amorphous In-Ga-Zn oxide (In:Ga:Zn = 1:2:1), O atom (bonded to 1 Ga and 2 Zn; 2.76 Å from the defect) at interstitial H (charge -1; as a hydroxyl; nearest metals Zn at 2.3 Å, Ga at 2.4 Å, Zn at 2.9 Å, In at 2.9 Å and Ga at 3.0 Å) | HSE06 on r2SCAN geometries (remark: such values missed their lab check; a learned potential made the glass; metals trap two of the electrons, and in HSE06 such forms are almost never as stable as charge +1; includes a lasting rearrangement of the glass) | ¹⁷O quadrupolar coupling constant C_Q: 4.49 MHz
bare TiN(100), reaction [C2H6N]* + Mo(PhEt)2 → [C2H6N]Mo(PhEt)* + PhEt (Mo(PhEt)2 = bis(ethylbenzene)molybdenum) at a full inhibitor layer of bis(dimethylamino)dimethylsilane (bound by SiMe2(NMe2)2 → SiC4H12N* + C2H6N*; 1.1 per nm²), 1.78 nm² cell, gas at 10 Pa | transition-state theory on r2SCAN+rVV10 (remark: not checked against measurements; from a constrained structure, not a true saddle; the true top may be higher; with estimated vibrations) | log10 of the frequency factor for reaction of the adsorbed molecule in s⁻¹ at 250 °C: 12.8 | log10 of the forward rate constant from the adsorbed state (s⁻¹) at 250 °C: -6.9
exchange reaction PtF6(g) + AlH3(g) → PtHF5(g) + AlH2F(g) | CCSD(T)//ωB97X-D3(BJ) (remark: not checked against measurements; a large T1 diagnostic; a species has a lower, rearranged form; strong spin-orbit coupling is left out) | ΔH_r(T = 298 K): -280.8 kJ mol⁻¹
4H-SiC in #186, complex of interstitial N and interstitial O (N(i)–O(i)), 4H polytype, charge -1, Cs symmetry | HSE06 at r2SCAN's lattice | N–C bond length at the defect: 1.413 angstrom | O–C bond length at the defect: 1.415 angstrom
SiCl adsorbed on Ni/Si-terminated NiSi(010) (axes b < a < c) | rev-vdW-DF2 | net Bader charge of the adsorbate: 0.10 e | work-function difference between the surface with and without the adsorbate, one adsorbate per 1.16 nm²: 0.16 eV | wavenumber of the stiffest harmonic adsorbate mode: 520 cm-1
reaction SiF* → F* + Si* on Si/Ti-terminated Ti5Si3(0001) | harmonic transition-state theory on RPBE//rev-vdW-DF2 (remark: its magnetic state may differ from rev-vdW-DF2's; the program warned about an electronic state) | base-10 logarithm of the forward reaction rate constant in s⁻¹ at 200 °C: 9.6 | base-10 logarithm of the forward reaction rate constant in s⁻¹ at 300 °C: 10.1 | base-10 logarithm of the forward reaction rate constant in s⁻¹ at 400 °C: 10.5 | lg(k_rev/s⁻¹) at 300 °C, site-normalised, unit coverages: 2.7
C1 Ga1 Sc3 in #221, r2SCAN structure | PBEsol + Boltzmann transport with a constant mean free path (remark: not checked against measurements; its Fermi surface is small, so slight doping could change this greatly) | three-axis average of the transverse orbital MR at a field-mean free path product of 100 T nm: 5.9 % | three-axis average of the transverse orbital MR at a field-mean free path product of 1000 T nm: 170 % | orbital contribution to the longitudinal magnetoresistance at Bλ = 100 T nm, averaged over x, y and z: 1.1 % | orbital contribution to the longitudinal magnetoresistance at Bλ = 1000 T nm, averaged over x, y and z: 8.6 %
adsorbed CH3CHCHC on the Si termination of C49-TiSi2(021) (indexed with a < c < b) | r2SCAN+rVV10//rev-vdW-DF2 (remark: the same calculation in rev-vdW-DF2 missed its lab check) | formation energy relative to CH4(g) and H2(g): 3.85 eV
Si2H6 on the bare Ta-terminated θ-TaN(0001) surface, coverage 1.12 per nm², reacted: split into 2 × SiH3 (on Ta), 1 Si-Si bond opened | vdW-DF2 (remark: the same calculation in r2SCAN+rVV10 missed its lab check; the surface is metastable, as it has a lower form; other products may be lower) | ΔE_ads, reactive, from the gas phase (exothermic < 0): -3.70 eV
the gas-phase reaction Cu(nacnac)(PH3) → Cu(nacnac) + PH3, nacnac: N,N'-dimethyl-2,4-pentanediiminato | ωB97M(2)//PBE0-D3(BJ) (remark: this method missed its lab check) | bond dissociation energy at 298 K (as an enthalpy): 119.1 kJ mol⁻¹
bare anatase TiO2(101), ligand transfer O* + SOCl2 → O-SOCl* + Cl*, which hands Cl to a top Ti atom (originally bonded to 5 O), 1.55 nm² cell | r2SCAN+rVV10 | Bader charge of the reacting Ti at the TS: 2.32 e | Bader charge of the reacting O at the TS: -1.06 e | Bader charge of the reacting S at the TS: 1.90 e | Bader charge of the reacting Cl at the TS: -0.51 e
2H-MoS2 in #194, interstitial H (H(i)), 2H polytype, at the measured lattice, charge 0, Cs symmetry, atom: the defect's H, with 1 S as neighbours | DFT (r2SCAN) | largest eigenvalue of the on-site force-constant matrix (all other atoms held fixed): 15.8 eV/Å² | intermediate principal value of the onsite force-constant tensor Φ_ii (all other atoms clamped): 1.40 eV/Å² | lowest eigenvalue of the single-atom Hessian (all other atoms frozen): 1.01 eV/Å² | harmonic ZPE(H) − ZPE(D): 57 meV
beta-MoSi2 in P6222, C on Si's site | DFT (r2SCAN) (remark: this charge state isn't settled; may be far off, from a poor partition) | Bader charge of the C atom in charge state 0: -1.38 e | Bader charge of the C atom in charge state -2: -2.26 e | Bader charge of the C atom in charge state -4: -2.63 e
wurtzite AlN, C atom occupying an Al lattice site (C(Al)), charge 0, spin 1/2, about Cs symmetry, nucleus: Al with 4 N at 1.87 to 1.94 Å, 2.62 Å from the atom with the most spin, mean of 2 alike | hybrid DFT (HSE06) (remark: the isotropic part lacks core polarization) | ²⁷Al principal hyperfine constant A_ii (smallest in magnitude): 35.8 MHz | aluminum-27 A-tensor principal value ranked second by magnitude: 36.7 MHz | ²⁷Al principal hyperfine constant A_ii (largest in magnitude): 43.1 MHz
single Mo adatom on Co(0001) with Au in a quarter of its top layer | RPBE (remark: functionals disagree on its spin; the added element's arrangement is assumed) | shortest adatom–Co bond length at the global-minimum site: 2.28 angstrom | height h at the preferred adsorption site, above the top atom of the clean surface: 1.16 angstrom | net atomic charge from Bader analysis at the most stable site: 0.52 e | abs(μ_spin) on the adatom (Hirshfeld, lowest site): 1.03 Bohr magnetons
gas-phase oxidative-addition pathway from Ru(C6H6) + NH3 to RuH(C6H6)(NH2) | PW6B95-D3(BJ)//ωB97X-D3(BJ) (ωB97X-V for some structures) (remark: the same calculation in ωB97M-V missed its lab check on transition metals' reaction enthalpies) | ΔH_r(T = 298 K): -151.3 kJ mol⁻¹
interstitial O in the subsurface of Al/Ir-terminated IrAl(110), the most weakly bound atom of an adsorbed layer of 5.9 O atoms/nm² (3 per cell), with the others left on the surface, most stable site up to 2.15 Å deep | rev-vdW-DF2 (remark: metastable, as a structure with another adatom moved lies lower) | lowest of three vibrational eigenfrequencies with only the O atom free to move: 305 cm-1 | middle of three vibrational eigenfrequencies with only the O atom free to move: 404 cm-1 | highest of the three vibrational frequencies of O (host atoms fixed): 577 cm-1
gas-phase reaction Ta(iBu)F4 → TaF4 + iBu | a collision-limit estimate on CCSD(T)//PBE0-D3(BJ) (remark: not checked against measurements) | upper bound on log10(k∞/s⁻¹) at 200 °C: -11.7 | upper bound on log10(k∞/s⁻¹) at 300 °C: -6.1 | upper bound on log10(k∞/s⁻¹) at 400 °C: -2.3
a-HfO2 slab with 6.7 surface OH per nm², reaction O-H* + Hf(OtBu)4 → O-Hf(OtBu)3* + tBuOH (Hf(OtBu)4 = tetrakis(tert-butoxo)hafnium) at a full inhibitor layer of butanethiol (bound by BuSH + OH* → C4H9S* + H2O; 3.3 per nm²), 1.19 nm² cell, gas at 10 Pa | transition-state theory on rev-vdW-DF2//r2SCAN+rVV10 (remark: not checked against measurements; a surface atom is drawn up, over an unknown barrier; an unconfirmed saddle; crowded by its periodic images; one patch of a glass that a learned potential made; with estimated vibrations) | log10 of the site-normalized net reaction rate in s⁻¹ at 150 °C, with competing channels neglected: -17.5 | log10 of the site-normalized net reaction rate in s⁻¹ at 250 °C, with competing channels neglected: -15.6 | log10 of the site-normalized net reaction rate in s⁻¹ at 350 °C, with competing channels neglected: -14.3
bare NiAl(110), surface Ni atom (bonded to 6 Al and 4 Ni, and to 2 O of the adsorbate; 0.2 Å below the adsorbate-free surface's top heavy atom) beside reacted O3 (split into 3 × O (on Al and Ni)), coverage 1.08 per nm² | r2SCAN on r2SCAN+rVV10 geometries (remark: other products may be lower) | Bader charge on Ni in the ground state: -0.64 e | q_Bader(Ni) with the core hole (hole charge included): -0.14 e
amorphous phase of In-Ga-Zn-O with 2:2:1 cation stoichiometry, O atom (bonded to 1 In and 2 Ga; 3.26 Å from the defect) at interstitial H (charge +1; as a hydroxyl; nearest metals Ga at 2.5 Å, In at 2.7 Å, Ga at 2.8 Å, Zn at 2.8 Å and In at 2.9 Å) | HSE06 on r2SCAN geometries (remark: such values missed their lab check; a learned potential made the glass) | ¹⁷O quadrupolar coupling constant C_Q: 4.53 MHz
a free-standing (001) film of 8 cation layers cut from monoclinic (P21/c) Hf0.5Zr0.5O2, Hf and Zr in alternate planes, in-plane lattice relaxed, with areas as cut, bare | r2SCAN+rVV10 (remark: this method missed its lab check) | bulk-referenced out-of-plane strain between cation planes 1 and 2 (labeled from the higher-vacuum-level side): 1.0 % | bulk-referenced out-of-plane strain between cation planes 2 and 3 (labeled from the higher-vacuum-level side): 3.5 % | bulk-referenced out-of-plane strain between cation planes 3 and 4 (labeled from the higher-vacuum-level side): 1.1 % | bulk-referenced out-of-plane strain between cation planes 4 and 5 (labeled from the higher-vacuum-level side): 2.9 % | bulk-referenced out-of-plane strain between cation planes 5 and 6 (labeled from the higher-vacuum-level side): 1.2 % | bulk-referenced out-of-plane strain between cation planes 6 and 7 (labeled from the higher-vacuum-level side): 3.5 %
individual Mn atom on free-standing graphene with a pore-6 defect (six atoms of one ring removed) and 6 O substitutionals on the rim sites | HSE06+rVV10 on r2SCAN+rVV10 geometries (remark: the same calculation in r2SCAN+rVV10 missed its lab check) | E_b at the lowest-energy site, relative to the free atom (positive = bound): 0.69 eV | ΔE_TS for atom permeation, referenced to the gas-phase atom: 0.43 eV | energy at the most stable site relative to an adatom on the pristine sheet: -0.66 eV | saddle-point energy for permeation through the sheet, relative to an adatom on the pristine sheet: 0.47 eV
CN-covered Co/Si-terminated CoSi(100), 1.17 nm² cell | rev-vdW-DF2 (remark: the surface itself rearranges; at best metastable in rev-vdW-DF2; may be far too high, as forms that rebuild the surface were set aside) | work function at a coverage of 11.9 per nm²: 8.31 eV | Δq_Bader per adsorbate (mean, negative for electron gain) at 11.9 nm⁻²: -0.87 e